* MnGaCu₂Se₄ in I-42m, no. 121: LDA electronic density of states near the Fermi level (within about 0.2 eV) 0.325 states/eV per atom, spin polarization near the Fermi level 98.55 %, maximum local spin moment 3.906 μB
* RhIrSi₂ in P2₁/m, no. 11: optB88-vdW (remark: doubtful: the average over energy may be far from the value at the Fermi level itself, and can even change the other way) electronic density of states near the Fermi level (within about 0.2 eV) 0.345 states/eV per atom
* Mo₂ReSe₄Te₂ in P3m1, no. 156: rev-vdW-DF2 electronic density of states near the Fermi level (within about 0.2 eV) 0.438 states/eV per atom, spin polarization near the Fermi level 10.67 %
* Li2CdIn in F-43m: GGA-PBEsol electronic density of states near the Fermi level (within about 0.2 eV) 0.251 states/eV per atom, mean carrier speed at the Fermi energy 11.05 10⁵ m/s
* Co₂Lu₂LaB₂O₃ in I4/mmm, no. 139, at the lattice parameters of LaY₂Co₂B₂O₃: GGA-PBEsol electronic density of states near the Fermi level (within about 0.2 eV) 0.290 states/eV per atom
* AuRuSc₂ in Fm-3m, no. 225, at the lattice parameters of Sc₂RuPd: OFR2 electronic density of states near the Fermi level (within about 0.2 eV) 0.537 states/eV per atom, mean carrier speed at the Fermi energy 6.020 10⁵ m/s
* MgCu2-type Al₂Pu: rev-vdW-DF2 (remark: not the ground state) electronic density of states near the Fermi level (within about 0.2 eV) 1.887 states/eV per atom, spin polarization near the Fermi level 73.48 %, maximum local spin moment 5.178 μB
* Co4In3Ni3 in P3m1, on the lattice of Co4Pd3Ni3: HSE electronic density of states near the Fermi level (within about 0.2 eV) 0.304 states/eV per atom, spin polarization near the Fermi level -25.58 %, maximum local spin moment 2.197 μB